near-interface O vacancy with added SH, for a-Al2O3 on a-InGaZnO4, 0.6 Å into the a-Al2O3 from interface 1; r2SCAN (remark: one site in one model; the passivant doesn't stay bonded at the defect; this method missed its lab check); O-H bond length (charge state +3) 0.978 Å; harmonic O-H stretch wavenumber (charge state +3) 3503 cm-1; anharmonic O-H stretch wavenumber (charge state +3) 3280 cm-1; harmonic O-D stretch wavenumber (charge state +3) 2550 cm-1; anharmonic O-D stretch wavenumber (charge state +3) 2432 cm-1
near-interface O vacancy with added NH, for a-HfO2 on a-InGa3Zn2O8, 0.7 Å into the a-InGa3Zn2O8 from interface 1; r2SCAN (remark: one site in one model; the passivant doesn't stay bonded at the defect; this method missed its lab check); O-H bond length (charge state +4) 0.979 Å; harmonic O-H stretch wavenumber (charge state +4) 3474 cm-1; anharmonic O-H stretch wavenumber (charge state +4) 3244 cm-1; harmonic O-D stretch wavenumber (charge state +4) 2529 cm-1; anharmonic O-D stretch wavenumber (charge state +4) 2407 cm-1
O vacancy with added H and F near the interface of amorphous Al2O3 on bixbyite In2O3(001), 0.0 Å inside the bixbyite In2O3 layer, measured from interface 1; r2SCAN (remark: one site in one model; this method missed its lab check); O-H bond length (charge state +2) 0.968 Å; harmonic O-H stretch wavenumber (charge state +2) 3676 cm-1; anharmonic O-H stretch wavenumber (charge state +2) 3482 cm-1; harmonic O-D stretch wavenumber (charge state +2) 2676 cm-1; anharmonic O-D stretch wavenumber (charge state +2) 2573 cm-1
Sn_Zn with added H near the a-Al2O3/a-InGaZn4O7 interface, 6.8 Å into the a-InGaZn4O7 from interface 1; r2SCAN (remark: one site in one model; this method missed its lab check); O-H bond length (charge state +3) 0.969 Å; harmonic O-H stretch wavenumber (charge state +3) 3697 cm-1; anharmonic O-H stretch wavenumber (charge state +3) 3519 cm-1; harmonic O-D stretch wavenumber (charge state +3) 2692 cm-1; anharmonic O-D stretch wavenumber (charge state +3) 2596 cm-1
oxygen-vacancy–hydrogen complex near the interface of an amorphous HfO2 film on amorphous InGaZn4O7, 0.2 Å into the a-HfO2 from interface 1; r2SCAN (remark: one site in one model; the passivant doesn't stay bonded at the defect; this method missed its lab check); O-H bond length (charge state +3) 0.998 Å; harmonic O-H stretch wavenumber (charge state +3) 3016 cm-1; anharmonic O-H stretch wavenumber (charge state +3) 2588 cm-1; harmonic O-D stretch wavenumber (charge state +3) 2196 cm-1; anharmonic O-D stretch wavenumber (charge state +3) 1976 cm-1
O vacancy with added H near the interface of orthorhombic Hf0.5Zr0.5O2(100) on amorphous SiO2, 0.3 Å from interface 1, on the orthorhombic Hf0.5Zr0.5O2 side; r2SCAN (remark: one site in one model; the passivant doesn't stay bonded at the defect; its depth differs with its charge; this method missed its lab check); O-H bond length (charge state +3) 0.983 Å; harmonic O-H stretch wavenumber (charge state +3) 3349 cm-1; anharmonic O-H stretch wavenumber (charge state +3) 3049 cm-1; harmonic O-D stretch wavenumber (charge state +3) 2438 cm-1; anharmonic O-D stretch wavenumber (charge state +3) 2280 cm-1
oxygen vacancy with 2 incorporated hydrogen atoms near the interface of amorphous HfO2 on amorphous InGaZnO4, 2.4 Å into the a-InGaZnO4 from interface 1; r2SCAN (remark: one site in one model; the passivant doesn't stay bonded at the defect; this method missed its lab check); O-H bond length (charge state +4) 0.990 Å; harmonic O-H stretch wavenumber (charge state +4) 3282 cm-1; anharmonic O-H stretch wavenumber (charge state +4) 2983 cm-1; harmonic O-D stretch wavenumber (charge state +4) 2389 cm-1; anharmonic O-D stretch wavenumber (charge state +4) 2233 cm-1
an O vacancy with added H near the interface of amorphous SiO2 on amorphous InGaZnO4 (model 2), 2.3 Å into the amorphous InGaZnO4 from interface 1; r2SCAN (remark: one site in one model; the passivant doesn't stay bonded at the defect; this method missed its lab check); O-H bond length (charge state +3) 0.973 Å; harmonic O-H stretch wavenumber (charge state +3) 3593 cm-1; anharmonic O-H stretch wavenumber (charge state +3) 3380 cm-1; harmonic O-D stretch wavenumber (charge state +3) 2616 cm-1; anharmonic O-D stretch wavenumber (charge state +3) 2503 cm-1
indium-vacancy–hydrogen complex near the interface of an amorphous HfO2 film on amorphous In3GaZn2O8, 3.2 Å into the a-In3GaZn2O8 from interface 1; r2SCAN (remark: one site in one model; this method missed its lab check); O-H bond length (charge state 0) 0.980 Å; harmonic O-H stretch wavenumber (charge state 0) 3462 cm-1; anharmonic O-H stretch wavenumber (charge state 0) 3210 cm-1; harmonic O-D stretch wavenumber (charge state 0) 2520 cm-1; anharmonic O-D stretch wavenumber (charge state 0) 2388 cm-1
single H substituting for one O in amorphous In–Ga oxide of composition In:Ga = 1:5, q = 0, hydroxyl with O–Ga = 1.92 Å and O–In = 2.13 Å, next O at 2.42 Å from H; r2SCAN (remark: a learned potential made the glass); O-H bond length 0.982 Å; Bader charge of H 0.53 e
Al_In with added H near the a-HfO2/a-In2O3 interface, 3.0 Å into the a-In2O3 from interface 1; r2SCAN (remark: one site in one model; this method missed its lab check); O-H bond length (charge state +3) 0.983 Å; harmonic O-H stretch wavenumber (charge state +3) 3399 cm-1; anharmonic O-H stretch wavenumber (charge state +3) 3135 cm-1; harmonic O-D stretch wavenumber (charge state +3) 2474 cm-1; anharmonic O-D stretch wavenumber (charge state +3) 2335 cm-1
gaseous Hhfac, name: hexafluoroacetylacetone (enol); ωB97X-D3(BJ); O-H bond length 0.995 Å; C-H bond length 1.088 Å
W_Ga with added H near the a-Al2O3/a-InGa3Zn2O8 interface, 6.3 Å into the a-InGa3Zn2O8 from interface 1; r2SCAN (remark: one site in one model; this method missed its lab check); O-H bond length (charge state +4) 0.973 Å; harmonic O-H stretch wavenumber (charge state +4) 3553 cm-1; anharmonic O-H stretch wavenumber (charge state +4) 3306 cm-1; harmonic O-D stretch wavenumber (charge state +4) 2587 cm-1; anharmonic O-D stretch wavenumber (charge state +4) 2457 cm-1
regular Si-Si bond with added H and OH near the interface of nitrided SiO2 on Si(001), depth in Si = 1.2 Å, relative to interface 1; r2SCAN (remark: one site in one model; this method missed its lab check); O-H bond length (charge state 0) 0.964 Å; harmonic O-H stretch wavenumber (charge state 0) 3767 cm-1; anharmonic O-H stretch wavenumber (charge state 0) 3595 cm-1; harmonic O-D stretch wavenumber (charge state 0) 2742 cm-1; anharmonic O-D stretch wavenumber (charge state 0) 2651 cm-1
gaseous Hhfac⁻, doublet, anion of: hexafluoroacetylacetone (enol); ωB97X-D3(BJ); O-H bond length 1.014 Å; C-H bond length 1.089 Å
a Si dangling bond (backed by two O and one Si) with added OH near the interface of SiO2 on Si0.75Ge0.25(110) strained to Si, 1.4 Å into the amorphous SiO2 from interface 1; r2SCAN (remark: one site in one model; this method missed its lab check); O-H bond length (charge state 0) 0.967 Å; harmonic O-H stretch wavenumber (charge state 0) 3721 cm-1; anharmonic O-H stretch wavenumber (charge state 0) 3535 cm-1; harmonic O-D stretch wavenumber (charge state 0) 2709 cm-1; anharmonic O-D stretch wavenumber (charge state 0) 2610 cm-1
interstitial H in amorphous Ga2O3, charge 0, as a hydroxyl whose O is bonded to Ga at 2.11 Å, Ga at 2.13 Å, Ga at 2.24 Å, with the next O 2.42 Å from H; r2SCAN (remark: a learned potential made the glass); O-H bond length 0.979 Å; Bader charge of H 0.52 e
H interstitial in an amorphous In-Ga mixed oxide (In:Ga = 1:1 by moles of metal), q = 0, O–H group with O–Ga = 2.15, 2.17 Å, O–In = 2.31 Å, H···O = 2.16 Å to the next O; r2SCAN (remark: a learned potential made the glass); O-H bond length 0.968 Å; Bader charge of H 0.55 e
O-centered Hf₂O dangling bond near the monolayer WSe2–amorphous HfO2 interface after H addition, 1.1 Å into the a-HfO2 from interface 1; r2SCAN+rVV10 (remark: one site in one model; this method missed its lab check); O-H bond length (charge state 0) 0.967 Å; harmonic O-H stretch wavenumber (charge state 0) 3715 cm-1; anharmonic O-H stretch wavenumber (charge state 0) 3526 cm-1; harmonic O-D stretch wavenumber (charge state 0) 2704 cm-1; anharmonic O-D stretch wavenumber (charge state 0) 2604 cm-1
oxygen-vacancy–hydrogen complex near the interface of an amorphous HfO2 film on amorphous Al2O3, 0.1 Å into the a-Al2O3 from interface 1; r2SCAN (remark: one site in one model; the passivant doesn't stay bonded at the defect; its depth differs with its charge; this method missed its lab check); O-H bond length (charge state +3) 0.983 Å; harmonic O-H stretch wavenumber (charge state +3) 3327 cm-1; anharmonic O-H stretch wavenumber (charge state +3) 3037 cm-1; harmonic O-D stretch wavenumber (charge state +3) 2422 cm-1; anharmonic O-D stretch wavenumber (charge state +3) 2269 cm-1
gaseous tBuCOOH⁺, doublet, cation of: pivalic acid; ωB97X-D3(BJ); O-H bond length 0.979 Å
an O dangling bond (backed by two Al) with added H near the interface of amorphous Al2O3 on monolayer MoS2, 1.7 Å into the amorphous Al2O3 from interface 1; r2SCAN+rVV10 (remark: one site in one model; this method missed its lab check); O-H bond length (charge state 0) 0.962 Å; harmonic O-H stretch wavenumber (charge state 0) 3806 cm-1; anharmonic O-H stretch wavenumber (charge state 0) 3632 cm-1; harmonic O-D stretch wavenumber (charge state 0) 2771 cm-1; anharmonic O-D stretch wavenumber (charge state 0) 2678 cm-1
gaseous Htfac⁻, doublet, anion of: trifluoroacetylacetone (enol); ωB97X-D3(BJ); O-H bond length 1.020 Å; shortest C-H bond length 1.091 Å; longest C-H bond length 1.105 Å